Computed values

When wurtzite ZnS (-1.5% uniaxial strain along [1-100]) is calculated with PET-OMAD-S (machine-learned potential), the energy relative to the unstrained structure is 1.303 meV/atom and the uniaxial stress (+ tensile, − compressive) is -1.433 GPa.

When FeCoNi2B2 [Fmm2] is calculated with MACE-MPA-0 (machine-learned potential) (remark: without LO-TO splitting), the maximum zone-center phonon frequency (no LO-TO splitting) is 510 1/cm.

When SrEu [Cmmm] is calculated with PBEsol+U, the net magnetic moment μ is 0.00 Bohr magnetons per atom.

We ran PBEsol on ordered Ta0.6Nb0.4C [R-3m] (-0.5% biaxial strain in the (0001) plane) and found that its cell parameter a is 3.128 angstrom, its cell parameter along the c axis is 38.64 angstrom, its crystal density is 12.00 g/cm^3, its mean distance to the closest neighbouring atom is 2.214 angstrom, its minimum distance from Nb to its nearest neighbors is 2.216 angstrom and its maximum distance from Nb to its first-shell neighbors is 2.228 angstrom.